ordered Sr0.5Ca0.5PbTe0.5Se0.5S in Pm, #6 by PET-OMat-S (machine-learned potential) => polycrystalline transverse sound velocity 2.056 km/s, θ_D from elastic constants 219.4 K
Al6BP7 in R3m, #160 by GGA-PBEsol => polycrystalline transverse sound velocity 4.431 km/s, θ_D from elastic constants 548.7 K
CaGe3S4 in Pm, #6 by rVV10 => polycrystalline transverse sound velocity 2.553 km/s, θ_D from elastic constants 300.1 K
ordered Zr0.75Ti0.25AgIn in P-43m, #215 by SG4 => polycrystalline transverse sound velocity 2.237 km/s, θ_D from elastic constants 268.1 K
Zr3Si3N8 in R-3m by PBE0 => polycrystalline transverse sound velocity 4.164 km/s, θ_D from elastic constants 629.5 K
2H delafossite GaCuO2 by r2SCAN meta-GGA => polycrystalline transverse sound velocity 3.252 km/s, θ_D from elastic constants 488.7 K
AlCsTe2 in C2/c, #15 by GGA-PBEsol => polycrystalline transverse sound velocity 1.165 km/s, θ_D from elastic constants 113.6 K
Zn3Cd2MgS6 in Cm, #8 by GGA-PBEsol => polycrystalline transverse sound velocity 2.413 km/s, θ_D from elastic constants 290.1 K
CuKS in Cmcm, #63 by HSE03 => polycrystalline transverse sound velocity 1.312 km/s, θ_D from elastic constants 138.5 K
Sn3Sc2LuO6 in C2/m, #12 by SevenNet-l3i5 (machine-learned potential) => polycrystalline transverse sound velocity 2.861 km/s, θ_D from elastic constants 380.7 K
ordered In0.8Al0.2P in Imm2, #44 by GGA-PBEsol => polycrystalline transverse sound velocity 2.808 km/s, θ_D from elastic constants 322.1 K
In3Zn3La3Eu2Ca in Imm2, #44 by PET-OMat-S (machine-learned potential) => polycrystalline transverse sound velocity 1.713 km/s, θ_D from elastic constants 185.4 K
Nb2Sc2O7 in C2/m, #12 by GGA-PBEsol => polycrystalline transverse sound velocity 3.341 km/s, θ_D from elastic constants 468.4 K
KRbTlI3 in C2/c by GGA-PBEsol => polycrystalline transverse sound velocity 1.152 km/s, θ_D from elastic constants 108.6 K
Ir3RuNi2Sc6 in C2/m, #12 by MACE-MPA-0 (machine-learned potential) => polycrystalline transverse sound velocity 2.614 km/s, θ_D from elastic constants 342.4 K
SrPbMo2O8 in I-4 by PET-OMat-S (machine-learned potential) => polycrystalline transverse sound velocity 2.167 km/s, θ_D from elastic constants 290.7 K
Tl3YAc2Te6 in C2/m, #12 by PET-MAD-S 1.6 (machine-learned potential) => polycrystalline transverse sound velocity 1.554 km/s, θ_D from elastic constants 151.8 K
ordered LaAlSe0.5S1.5 in Pm, #6 by GGA-PBEsol => polycrystalline transverse sound velocity 2.962 km/s, θ_D from elastic constants 352.2 K
Mg2PbGeP2As2 in C2 by PET-MAD-S 1.6+D3(BJ) (machine-learned potential) => polycrystalline transverse sound velocity 2.343 km/s, θ_D from elastic constants 266.2 K
ZnCoCa2O2Se2 in P3m1, #156 by GGA-PBEsol (remark: not the ground state) => polycrystalline transverse sound velocity 2.585 km/s, θ_D from elastic constants 329.6 K
ZrSc2Al9 in P-3m1 by r2SCAN meta-GGA => polycrystalline transverse sound velocity 4.736 km/s, θ_D from elastic constants 604.7 K
Cd2HgZnSe3S in Pmm2 by GGA-PBEsol => polycrystalline transverse sound velocity 1.719 km/s, θ_D from elastic constants 194.9 K
NiRh2TiB in P4/mmm, #123 by HSE06 hybrid DFT => polycrystalline transverse sound velocity 3.016 km/s, θ_D from elastic constants 433.6 K
ordered NbMo2.5W0.5 in I4/mmm, #139 by PET-MAD-S 1.6 (machine-learned potential) => polycrystalline transverse sound velocity 2.811 km/s, θ_D from elastic constants 368.5 K
PtCu3 in P63/mmc by GGA-PBEsol => polycrystalline transverse sound velocity 2.072 km/s, θ_D from elastic constants 300.8 K
SrGaB2S3O3 in P1 by GGA-PBEsol => polycrystalline transverse sound velocity 2.928 km/s, θ_D from elastic constants 394.6 K
BaO4Br2 in Ccce, #68 by rVV10 => polycrystalline transverse sound velocity 1.742 km/s, θ_D from elastic constants 216.9 K
Li3HF2 in C2/c by PET-OMAD-S (machine-learned potential) => polycrystalline transverse sound velocity 5.136 km/s, θ_D from elastic constants 838.1 K
MnFe2Pd3 in P4/mmm by r2SCAN meta-GGA (remark: not the ground state) => polycrystalline transverse sound velocity 2.639 km/s, θ_D from elastic constants 363.9 K
MgCdZnTe3 in P1 by GGA-PBEsol => polycrystalline transverse sound velocity 1.746 km/s, θ_D from elastic constants 184.3 K
Ni8CoFeMn2 in Fmmm, #69 by MEAM (force field) (remark: not the ground state) => polycrystalline transverse sound velocity 2.971 km/s, θ_D from elastic constants 441.3 K
Ga2AlZr6C3 in C2/m, #12 by PET-OMAD-S (machine-learned potential) => polycrystalline transverse sound velocity 3.470 km/s, θ_D from elastic constants 448.8 K